{"formula": "β-ZrF4(100) slab with one ZrF4 unit added", "case": "reaction Zr* + NH3(g) → Zr(NH3)* at the added Zr atom (originally bonded to 6 F), simulation cell with a 1.54 nm² cross-section parallel to the surface", "xc": "HSE06-D3(BJ)//r2SCAN+rVV10", "remark": "not checked against measurements", "reaction energy for uptake of the ligand [eV]": -1.53}
{"formula": "(111) facet of CdF2", "case": "reaction Cd(hfac)* + F* + Hhfac(g) → Cd(hfac)2* + HF(g) at a top Cd atom (originally bonded to 7 F), simulation cell with a 1.50 nm² cross-section parallel to the surface", "xc": "HSE06-D3(BJ)//r2SCAN+rVV10", "remark": "not checked against measurements", "reaction energy for uptake of the ligand [eV]": -0.06}
{"formula": "amorphous-phase AlOF", "case": "reaction AlI* + F* + HI(g) → AlI2* + HF(g) at a top Al atom (originally bonded to 4 F and 2 O), restructured surface, 1.39 nm² supercell", "xc": "ωB97M-V//r2SCAN+rVV10", "remark": "not checked against measurements; a state may be metastable; one site of one small amorphous model", "reaction energy for uptake of the ligand [eV]": 0.69}
{"formula": "amorphous Al2O3 with 7.2 F per nm²", "case": "reaction Al(OCH3)2* + F* + Si(CH3)3(OCH3)(g) → Al(OCH3)3* + SiF(CH3)3(g) at a top Al atom (originally bonded to 2 O and 2 F), 1.11 nm² cell", "xc": "ωB97M-V//r2SCAN+rVV10", "remark": "not checked against measurements; a state may be metastable; one patch of a glass that a learned potential made; the surface is metastable, as it has a lower form", "reaction energy for uptake of the ligand [eV]": 0.29}
{"formula": "amorphous-phase GaF3", "case": "reaction GaCl* + F* + SiCl4(g) → GaCl2* + SiFCl3(g) at a top Ga atom (originally bonded to 5 F), simulation cell with a 1.39 nm² cross-section parallel to the surface", "xc": "r2SCAN+rVV10", "remark": "not checked against measurements; a state may be metastable; one site of one small amorphous model", "reaction energy for uptake of the ligand [eV]": -0.66}
{"formula": "bare Cu2O(111)", "case": "reaction Cu* + CH3COOH(g) → Cu(CH3COO)* + H* (on O) at a top Cu atom (originally bonded to 1 O), 1.24 nm² cell", "xc": "rev-vdW-DF2//r2SCAN+rVV10", "remark": "not checked against measurements; a state may be metastable; another spin state is close in energy; its electronic state is in doubt", "reaction energy for uptake of the ligand [eV]": -1.18}
{"formula": "NiCl2(10-14)", "case": "reaction Ni* + TMEDA(g) → Ni(TMEDA)* (TMEDA = tetramethylethylenediamine) at a top Ni atom (originally bonded to 5 Cl), 1.44 nm² cell", "xc": "ωB97M-V//r2SCAN+rVV10", "remark": "not checked against measurements", "reaction energy for uptake of the ligand [eV]": -2.01}
{"formula": "fluorinated monoclinic ZrO2(-111), with 18.0 F per nm²", "case": "reaction ZrI3* + F* + HI(g) → ZrI4* + HF(g) at a top Zr atom (originally bonded to already come out onto the surface, 6.4 Å from its site, and has 6 F), in a rebuilt form of the surface, 1.33 nm² cell", "xc": "ωB97M-V//r2SCAN+rVV10", "remark": "not checked against measurements; a state may be metastable; includes a rearrangement of the surface; the surface has many rebuilt forms, and lower ones may exist; the surface is metastable, as it has a lower form", "reaction energy for uptake of the ligand [eV]": 0.48}
{"formula": "β-ZrF4(100) surface", "case": "reaction ZrCl* + F* + SiCl4(g) → ZrCl2* + SiFCl3(g) at a top Zr atom (originally bonded to 6 F), simulation cell with a 1.54 nm² cross-section parallel to the surface", "xc": "rev-vdW-DF2//r2SCAN+rVV10", "remark": "not checked against measurements", "reaction energy for uptake of the ligand [eV]": -0.10}
{"formula": "amorphous-phase HfF4", "case": "reaction Hf(hfac)2* + F* + Hhfac(g) → Hf(hfac)3* + HF(g) at a top Hf atom (originally bonded to 6 F), simulation cell with a 1.39 nm² cross-section parallel to the surface", "xc": "HSE06-D3(BJ)//r2SCAN+rVV10", "remark": "not checked against measurements; a state may be metastable; crowded by its periodic images; includes a rearrangement of the surface; one site of one small amorphous model", "reaction energy for uptake of the ligand [eV]": 0.97}
{"formula": "clean TiO2(110) (rutile)", "case": "reaction Ti* + CH3COOH(g) → Ti(CH3COO)* + H* (on O) at a top Ti atom (originally bonded to 5 O), simulation cell with a 1.15 nm² cross-section parallel to the surface", "xc": "ωB97M-V//r2SCAN+rVV10", "remark": "not checked against measurements; sensitive to the slab's thickness", "reaction energy for uptake of the ligand [eV]": -2.32}
{"formula": "AlF3/α-AlF3(01-12) with one AlF3 unit added", "case": "reaction Al* + TMEDA(g) → Al(TMEDA)* (TMEDA = tetramethylethylenediamine) at the added Al atom (originally bonded to 5 F), simulation cell with a 1.92 nm² cross-section parallel to the surface", "xc": "r2SCAN+rVV10", "remark": "not checked against measurements", "reaction energy for uptake of the ligand [eV]": -2.77}
{"formula": "ScF3(100) (5-fold-coordinated site)", "case": "reaction Sc(py)* + pyridine(g) → Sc(py)2* (py = pyridine) at a top Sc atom (originally bonded to 5 F), simulation cell with a 1.62 nm² cross-section parallel to the surface", "xc": "rev-vdW-DF2//r2SCAN+rVV10", "remark": "not checked against measurements; a state may be metastable", "reaction energy for uptake of the ligand [eV]": -0.23}
{"formula": "m-HfO2(-111) chlorinated to 9.2 Cl per nm²", "case": "reaction Hf* + Cl* + Htfac(g) → Hf(tfac)* + HCl(g) (tfac = trifluoroacetylacetonate) at a top Hf atom (originally bonded to 4 O and 3 Cl), simulation cell with a 1.31 nm² cross-section parallel to the surface", "xc": "HSE06-D3(BJ)//r2SCAN+rVV10", "remark": "not checked against measurements; includes the strain of a crowded layer; may include a rearrangement of the surface", "reaction energy for uptake of the ligand [eV]": -0.79}
{"formula": "(0001) facet of LaF3", "case": "reaction La* + F* + C2H6(g) → La(C2H5)* + HF(g) at a top La atom (originally bonded to 9 F), simulation cell with a 1.33 nm² cross-section parallel to the surface", "xc": "RPBE//r2SCAN+rVV10", "remark": "not checked against measurements", "reaction energy for uptake of the ligand [eV]": 3.29}
{"formula": "(001) facet of CuCl2", "case": "reaction Cu* + Cl* + H2(g) → CuH* + HCl(g) at a top Cu atom (originally bonded to 4 Cl), simulation cell with a 1.67 nm² cross-section parallel to the surface", "xc": "HSE06-D3(BJ)//r2SCAN+rVV10", "remark": "not checked against measurements; a lower magnetic state may exist; a state may be metastable", "reaction energy for uptake of the ligand [eV]": 1.25}
{"formula": "bare (100) facet of MgO", "case": "reaction Mg* + Hhfac(g) → Mg(hfac)* + H* (on O) at a top Mg atom (originally bonded to 5 O), simulation cell with a 1.41 nm² cross-section parallel to the surface", "xc": "rev-vdW-DF2//r2SCAN+rVV10", "remark": "not checked against measurements", "reaction energy for uptake of the ligand [eV]": -1.67}
{"formula": "fluorinated β-Ga2O3(010), with 11.6 F per nm²", "case": "reaction Ga(NMe2)2* + F* + Ga(NMe2)3(g) → Ga(NMe2)3* + GaF(NMe2)2(g) at a top Ga atom (originally bonded to 3 F and 2 O), 1.37 nm² cell", "xc": "rev-vdW-DF2//r2SCAN+rVV10", "remark": "not checked against measurements; a state may be metastable; the surface is metastable, as it has a lower form", "reaction energy for uptake of the ligand [eV]": -0.01}
{"formula": "β-PbF2(111) surface", "case": "reaction Pb* + F* + Hacac(g) → Pb(acac)* + HF(g) at a top Pb atom (originally bonded to 7 F), simulation cell with a 1.35 nm² cross-section parallel to the surface", "xc": "RPBE//r2SCAN+rVV10", "remark": "not checked against measurements", "reaction energy for uptake of the ligand [eV]": 1.62}
{"formula": "(10-14) facet of MgCl2", "case": "reaction Mg(NMe2)* + Cl* + HNMe2(g) → Mg(NMe2)2* + HCl(g) at a top Mg atom (originally bonded to 5 Cl), simulation cell with a 1.56 nm² cross-section parallel to the surface", "xc": "r2SCAN+rVV10", "remark": "not checked against measurements", "reaction energy for uptake of the ligand [eV]": 1.33}
{"formula": "amorphous-phase HfOF2", "case": "reaction Hf(CH3)2* + F* + Al(CH3)3(g) → Hf(CH3)3* + AlF(CH3)2(g) at a top Hf atom (originally bonded to 6 F), simulation cell with a 1.39 nm² cross-section parallel to the surface", "xc": "ωB97M-V//r2SCAN+rVV10", "remark": "not checked against measurements; one site of one small amorphous model", "reaction energy for uptake of the ligand [eV]": 0.52}
{"formula": "(01-12) facet of InF3", "case": "reaction In(OCH3)2* + F* + Si(CH3)3(OCH3)(g) → In(OCH3)3* + SiF(CH3)3(g) at a top In atom (originally bonded to 6 F), simulation cell with a 1.17 nm² cross-section parallel to the surface", "xc": "ωB97M-V//r2SCAN+rVV10", "remark": "not checked against measurements", "reaction energy for uptake of the ligand [eV]": -0.24}
{"formula": "BaF2(111)", "case": "reaction Ba* + F* + HI(g) → BaI* + HF(g) at a top Ba atom (originally bonded to 7 F), 1.48 nm² cell", "xc": "r2SCAN+rVV10", "remark": "not checked against measurements", "reaction energy for uptake of the ligand [eV]": -0.38}
{"formula": "(10-14) facet of MnCl2", "case": "reaction Mn* + Cl* + Hhfac(g) → Mn(hfac)* + HCl(g) at a top Mn atom (originally bonded to 5 Cl), simulation cell with a 1.58 nm² cross-section parallel to the surface", "xc": "RPBE//r2SCAN+rVV10", "remark": "not checked against measurements", "reaction energy for uptake of the ligand [eV]": 0.91}
{"formula": "fluorinated wurtzite ZnO(10-10) with 11.9 F/nm²", "case": "reaction Zn* + F* + Hhfac(g) → Zn(hfac)* + HF(g) at a top Zn atom (originally bonded to 4 F and 1 O), simulation cell with a 1.34 nm² cross-section parallel to the surface", "xc": "HSE06-D3(BJ)//r2SCAN+rVV10", "remark": "not checked against measurements; the surface is metastable, as it has a lower form", "reaction energy for uptake of the ligand [eV]": -0.12}
{"formula": "ZnF2(110)", "case": "reaction Zn(acac)* + F* + Hacac(g) → Zn(acac)2* + HF(g) at a top Zn atom (originally bonded to 5 F), 1.65 nm² cell", "xc": "rev-vdW-DF2//r2SCAN+rVV10", "remark": "not checked against measurements; a state may be metastable; crowded by its periodic images", "reaction energy for uptake of the ligand [eV]": 0.47}
{"formula": "CoCl2(10-14)", "case": "reaction Co* + Cl* + HI(g) → CoI* + HCl(g) at a top Co atom (originally bonded to 5 Cl), 1.49 nm² cell", "xc": "ωB97M-V//r2SCAN+rVV10", "remark": "not checked against measurements", "reaction energy for uptake of the ligand [eV]": -0.11}
{"formula": "α-cristobalite SiO2(101) with 4.9 F per nm²", "case": "reaction Si* + F* + Hdmae(g) → Si(dmae)* + HF(g) (dmae = 2-dimethylaminoethoxide) at a top Si atom (originally bonded to 3 O and 1 F), 1.63 nm² cell", "xc": "r2SCAN+rVV10", "remark": "not checked against measurements", "reaction energy for uptake of the ligand [eV]": -0.04}
{"formula": "AlN(0001), with three F for every four top Al atoms", "case": "reaction Al* + F* + Hacac(g) → Al(acac)* + HF(g) at a top Al atom (originally bonded to 3 N and 3 F), simulation cell with a 1.33 nm² cross-section parallel to the surface", "xc": "r2SCAN+rVV10", "remark": "not checked against measurements; the polar slab has an unscreened field", "reaction energy for uptake of the ligand [eV]": -2.20}
{"formula": "fluorine-terminated bixbyite-type In2O3(111) with a F surface density of 3.4 nm⁻²", "case": "reaction In* + F* + SiCl4(g) → InCl* + SiFCl3(g) at a top In atom (originally bonded to 3 O and 3 F), simulation cell with a 1.78 nm² cross-section parallel to the surface", "xc": "rev-vdW-DF2//r2SCAN+rVV10", "remark": "not checked against measurements", "reaction energy for uptake of the ligand [eV]": -0.85}